Calculated properties

Q: What does RPBE give for N_i in alpha-titanium (at the energy minimum of the migration path) (remark: the same calculation in PBEsol missed its lab check)?
A: The relaxation volume is 4.3 Å³.

Q: What does r2SCAN on r2SCAN+rVV10 geometries give for a freestanding (111)-oriented cubic Fm-3m HfO2 thin film with a thickness of 5 cation layers (at -3% biaxial strain, bare, held to its symmetry) (remark: not checked against measurements)?
A: The energy of the equally strained crystal that it was cut from relative to the bulk monoclinic (P21/c) phase without strain is 306.0 meV per cation.

Task: estimate the B3LYP-D4/C-PCM result for Si–O bond cleavage in SiF3-OSiH3 (a cluster model of SiO2) by H2PO4⁻ in aqueous solution (3 additional explicit H₂O, etchant at 1 mol L⁻¹, associative reaction path) (remark: this method missed its lab check).
Answer: Gibbs energy rise at 25 °C (between the two points that set ωB97M-V's barrier) 34.6 kJ/mol

Q: What does a mean-field microkinetic model on optB88-vdW//rev-vdW-DF2 (worse than guessing on published processes) give for Al3Ta thermal ALD (substrate: Al-terminated Al3Ta(110), first pulse: Ta(N(CH3)2)5, second pulse: AlH(CH3)2) (doses: 10 Pa for 2 s then 100 Pa for 10 s, with 5 s purges) (remark: this model missed its lab check; the model has no sink for the precursor's carbon, so any that stays limits growth; no growth of Al3Ta, with solid AlN favoured; that may be false, as this functional puts deposition too far uphill)?
A: The net Al growth per cycle (100 °C) is 0.00 atoms/nm² and the net Ta growth per cycle (100 °C) is 0.00 atoms/nm².